Simulation summary

PW6B95-D3(BJ)//ωB97X-D3(BJ) run on reactant complex of the gas-phase abstraction Sc(Me-amd)Cp2 + H → Sc(CH3NC(CH3)NCH2)Cp2 + H2, doublet; Me-amd: N,N'-dimethylacetamidinate (remark: not checked against measurements) finished: enthalpy relative to the separated reactants at 298 K = 0.2 kJ mol⁻¹
DD-RSH-CAM run on YAG (Y3Al5O12), substitutional Pb on the Al site, on the 16a site with 6 O neighbours at a mean 1.92 Å finished: Pb–O nearest-neighbour bond length for charge +1 = 2.10 Å, off-center distance of the Pb dopant, charge state +1 = 0.00 Å, Pb–O nearest-neighbour bond length for charge -1 = 2.35 Å, off-center distance of the Pb dopant, charge state -1 = 0.00 Å
r²SCAN run on amorphous InZnO_x (In/Zn = 1/2), Zn atom (neighbours O at 1.94, 1.96 and 2.01 Å; H at 1.66 Å; nearest metal Zn at 2.58 Å; 1.66 Å from the defect) at interstitial H (charge -1; as H on metal; nearest metals Zn at 1.7 Å, Zn at 1.7 Å, Zn at 2.6 Å, Zn at 2.7 Å and Zn at 2.9 Å) (remark: not checked against measurements; a learned potential made the glass; usually not the lowest form at this charge; includes a lasting rearrangement of the glass; without the cell's charged background, about 0.2 eV higher per unit of positive charge; with the core hole its sign may differ) finished: ΔE_B(Zn 1s, initial state) with respect to the pristine-film Zn average = 0.46 eV, Zn 1s binding energy shift without final-state effects, relative to the same atom in the absence of the defect = 0.30 eV
transition-state theory with Eckart tunneling on CCSD(T)//ωB97X-D3(BJ) run on metathesis reaction VOCl3 + SiH2I2 → VOCl2I + SiH2ClI in the gas phase (remark: not checked against measurements; its basis overbinds saddles with such heavy atoms, so the barrier is probably too low) finished: log₁₀ of the second-order rate constant (cm³ molecule⁻¹ s⁻¹) in the infinite-pressure limit at 100 °C = -28.7, log₁₀ of the second-order rate constant (cm³ molecule⁻¹ s⁻¹) in the infinite-pressure limit at 200 °C = -25.9, log₁₀ of the second-order rate constant (cm³ molecule⁻¹ s⁻¹) in the infinite-pressure limit at 300 °C = -24.0, log₁₀ of the second-order rate constant (cm³ molecule⁻¹ s⁻¹) in the infinite-pressure limit at 400 °C = -22.7
HSE06 run on tin substituting for tungsten next to one hydrogen adatom in free-standing monolayer 2H-WSe2 (remark: the same atoms are lower as another defect; such values missed their lab check) finished: (0/1+) thermodynamic transition level above the valence band edge = 0.29 eV, (0/1+) thermodynamic transition level below the conduction band edge = 1.78 eV, ε(+1/0) vs. vacuum = -5.18 eV, (1−/0) thermodynamic transition level above the valence band edge = 1.06 eV, (1−/0) thermodynamic transition level below the conduction band edge = 1.02 eV, ε(0/-1) vs. vacuum = -4.41 eV
r2SCAN+rVV10//rev-vdW-DF2 run on reaction Ru(cymene)(chd)* → Ru(cyclo[CH2CHCHCHCHCH])(cymene)* + H* on Ru(0001) precovered with 7.5 O per nm², 1.59 nm² cell, chd: 1,3-cyclohexadiene, cymene: p-cymene (remark: the same calculation in rev-vdW-DF2 missed its lab check on clean surfaces' barriers; any barrier to entering the layer is left out) finished: transition-state energy relative to the gas-phase reactant = -1.00 eV
RPBE-D3(0) on r2SCAN+rVV10 geometries run on one C atom on free-standing graphene with a divacancy whose 4 rim atoms are replaced by N and O in turn (remark: barely checked against measurements; a lower state that displaces an atom of the sheet isn't counted) finished: E_ads at the preferred site (vs. isolated atom, > 0 if bound) = 3.02 eV, ΔE vs a pristine-sheet adatom (deepest site) = -1.88 eV
r2SCAN+rVV10 run on α-cristobalite SiO2(101) with 4.9 NH2 per nm², etch step (*O)3Si(NH2) + H2O(g) → (*O)3Si(OH) + NH3(g) (H2O replacing NH2), 1.63 nm² cell (remark: the surface is metastable, as it has a lower form) finished: ΔE_ZPE, adsorbed reactant to TS = -0.07 eV, change in zero-point energy from the separated reactants to the transition state = 0.03 eV, zero-point energy correction to the adsorption energy prior to reaction = 0.1 eV, ZPE(separated products) − ZPE(separated reactants) = 0.03 eV
HSE06 on r2SCAN geometries run on amorphous GaZnO_x (Ga/Zn = 1/5), Zn atom (bonded to 4 O; 1.99 Å from the defect) at an O vacancy (charge +2; the missing O was bonded to 1 Ga and 3 Zn; nearest metals Zn at 2.0 Å, Zn at 2.4 Å, Zn at 2.6 Å, Ga at 2.6 Å and Zn at 3.0 Å) (remark: such values missed their lab check; a learned potential made the glass) finished: QCC C_Q for Zn-67 = -12.9 MHz
r²SCAN run on amorphous GaZnO_x (Ga/Zn = 5/1), O atom (bonded to 3 Ga; 3.30 Å from the defect) at interstitial H (charge +1; as a hydroxyl; nearest metals Ga at 2.5 Å, Ga at 2.6 Å, Ga at 3.1 Å, Ga at 3.4 Å and Ga at 3.5 Å) (remark: such values missed their lab check; a learned potential made the glass) finished: ¹⁷O quadrupole coupling C_Q (eQV_zz/h) = 5.60 MHz, EFG tensor asymmetry = 0.15
r²SCAN run on additional cobalt atom in the amorphous Y2Si2O7 matrix, charge 0, mean over cells' lowest sites (remark: this method missed its lab check; a learned potential made the glass) finished: minimum interatomic distance to Co = 1.88 Å
DD-PBE0 on HSE06 geometries run on monoclinic HfO2 in P21/c, Nb on Hf's site next to Sr on Hf's site, charge 0, spin 1/2, about C1 symmetry, nucleus: Nb with 7 O at 1.83 to 2.27 Å, part of the defect, 3.87 Å from the atom with the most spin (remark: not checked against measurements; this charge is never the stable one) finished: ⁹³Nb NQCC = 84.5 MHz
DD-PBE0 run on fluorine-on-oxygen substitutional defect in InGaZnO4 (amorphous, low density, 5.24 g/cm³), at an O site originally bonded to Ga at 1.86 Å, Ga at 1.90 Å, Zn at 2.03 Å, Zn at 2.27 Å, Fermi level at the conduction band minimum, against ½F2 and ½O2 (remark: a learned potential made the glass; not checked against measurements; one site in one model; includes a lasting rearrangement of the glass) finished: charged-state formation energy (q = +1) = 0.24 eV
PBEsol on r2SCAN geometries run on ScAl in Pm-3m, No. 221, Fe diffusing by the vacancy mechanism, on Sc's site, paired with a vacancy of Sc, rich limits set by the pure elements or spontaneous vacancies, ignoring other compounds (remark: the same calculation in r2SCAN missed its lab check; may not be converged with the cell's size; diffusion in real samples may be far faster) finished: diffusion activation energy at the equilibrium vacancy concentration under Sc-rich conditions = 2.55 eV, diffusion activation energy at the equilibrium vacancy concentration under Al-rich conditions = 1.61 eV
ωB97X-D3(BJ) run on entrance-channel complex for gas-phase formation of BCl2GeH2Cl from BCl3 and GeH2 by insertion, singlet finished: B–Cl separation for the bond that undergoes scission in the reaction = 1.94 Å, Mayer bond order of the reaction's scissile B–Cl bond = 0.84, B-Ge bond distance (bond that forms during the reaction) = 2.56 Å, Mayer bond order of the new B–Ge bond made by the reaction = 0.19, Ge-Cl bond distance (bond that forms during the reaction) = 2.38 Å, Mayer bond order of the new Ge–Cl bond made by the reaction = 0.56
HSE06 run on c-Si, Sn–S complex (Sn_Si–S_Si), charge +1, spin 1/2, about C3v symmetry, nucleus: S with 3 Si at 2.41 to 2.42 Å and 1 Sn at 2.65 Å, part of the defect, 2.41 Å from the atom with the most spin (remark: probably depends on the cell's size; the isotropic part lacks core polarization) finished: isotropic hyperfine parameter a for ³³S = 305 MHz, ³³S axial hyperfine coupling constant b (where A∥ = a + 2b) = 1.26 MHz
r2SCAN+rVV10//rev-vdW-DF2 run on dissociation of adsorbed CH3Cl into CH3* and Cl* on Si-terminated Mo5Si3(110) (remark: the same calculation in rev-vdW-DF2 missed its lab check) finished: activation barrier relative to the adsorbed reactant = 0.33 eV, transition-state energy relative to the gas-phase reactant = -0.20 eV
DD-PBE0 on HSE06 geometries run on 3C-SiC in F-43m, vanadium (V, which isn't a vacancy) on Si's site, 3C polytype, charge -1, spin 1, about Td symmetry, nucleus: C with 4 Si at 1.88 to 1.90 Å, 3.61 Å from the atom with the most spin, mean of 12 alike finished: isotropic HFCC for ¹³C = -0.06 MHz, b(¹³C) (where A∥ = a + 2b) = 0.42 MHz, N↑ − N↓ in the atom's Voronoi cell = 0.001 electrons
HSE06 on r2SCAN geometries run on amorphous InGaO_x (In/Ga = 3/1), In atom (bonded to 5 O and 1 H; to 5 O without the defect; 2.03 Å from the defect) at interstitial H (charge -1; as H on metal; nearest metals In at 1.9 Å, In at 2.0 Å, Ga at 2.7 Å, In at 3.2 Å and In at 3.2 Å) (remark: such values missed their lab check, which had only other elements; a learned potential made the glass; usually not the lowest form at this charge; includes a lasting rearrangement of the glass) finished: C_Q(¹¹⁵In) = -266 MHz
HSE06 run on cubic Y2O3 in Ia-3, No. 206, vacancy–Si complex (V_O–Si_Y), charge +2, spin 1/2, on the Y site with 6 O at a mean 2.28 Å, about C1 symmetry, nucleus: O with 4 Y at 2.19 to 2.34 Å, 2.19 Å from the atom with the most spin (remark: the sign means little, as η is near 1) finished: ¹⁷O nuclear quadrupole coupling e²Qq/h = -0.77 MHz, asymmetry parameter of the electric-field-gradient (EFG) tensor = 0.92
HSE06 on r2SCAN geometries run on amorphous InZnO_x (In/Zn = 1/5), hydroxyl's H at interstitial H (charge -1; with two electrons trapped on metals) (remark: such values missed their lab check, which had only other elements; a learned potential made the glass; most sites may ionize in a larger cell; some sites include a lasting rearrangement of the glass; most sites are probably less stable than at charge +1) finished: mean magnitude of the ²H quadrupolar coupling constant C_Q over 24 sites = 0.221 MHz, ²H quadrupole coupling e²qQ/h (C_Q), smallest magnitude among 24 sites = 0.145 MHz, upper end of the range of ²H C_Q magnitudes at 24 sites = 0.302 MHz, SD (1σ) of abs(C_Q) for ²H over 24 sites = 0.047 MHz, average absolute value of C_Q(²H) across the 8 O–H sites whose O has 1 In and 2 Zn bonded neighbors = 0.210 MHz, mean magnitude of the nuclear quadrupole coupling constant C_Q of ²H over the 3 sites whose O is bonded to 2 Zn = 0.217 MHz
r2SCAN+rVV10//rev-vdW-DF2 run on Ru(tmm)(CO)3 adsorbed on Al-terminated RuAl(100) precovered with 3.1 CH3CH(CH2)CH3 per nm², 1.61 nm² cell, tmm: trimethylenemethane (remark: the same calculation in rev-vdW-DF2 missed its lab check on clean surfaces) finished: E_ad (negative = bound) = -1.08 eV, ΔE_ads relative to the clean surface (positive = weaker adsorption) = 0.45 eV
transition-state theory on PBEsol with r2SCAN+rVV10's prefactor run on a single Au adatom at a B step (with a triangular microfacet) of Os(0001) (remark: the same calculation in r2SCAN+rVV10 missed its lab check on barriers) finished: jump rate per path over the step edge to the lower terrace at 25 °C = 1.3e+06 s⁻¹, jump rate per path over the step edge to the lower terrace at 100 °C = 2e+07 s⁻¹, jump rate per path over the step edge to the lower terrace at 250 °C = 4.5e+08 s⁻¹, jump rate per path over the step edge to the lower terrace at 400 °C = 2.5e+09 s⁻¹
LAK on r2SCAN geometries run on amorphous InGaO_x (In/Ga = 1/2), H atom (neighbours Ga at 1.70 Å (which has 5 O), Ga at 1.76 Å (4 O); nearest O at 2.37 and 2.40 Å) at an O vacancy holding one H (charge 0; as H on metal; the missing O was bonded to 4 Ga; nearest metals Ga at 1.7 Å, Ga at 2.0 Å, Ga at 2.1 Å, Ga at 2.1 Å and Ga at 3.3 Å) (remark: not checked against measurements; a learned potential made the glass; this form is never the stable one in HSE06) finished: isotropic hyperfine coupling a_iso(¹H) = 9.3 MHz, smallest-magnitude principal value of the ¹H hyperfine tensor = 7.9 MHz, intermediate-magnitude principal value of the ¹H hyperfine tensor = 8.5 MHz, principal hyperfine parameter A_ii of ¹H (largest in magnitude) = 11.6 MHz